Simulation summary

amorphous In-Ga oxide (In:Ga = 2:1), O atom (bonded to 2 In and 1 Ga at 1.85 to 2.16 Å), defect-free, quenched sample 3
functional: HSE06 on r2SCAN geometries
remark: such values missed their lab check; a learned potential made the glass
¹⁷O C_Q: 5.37 MHz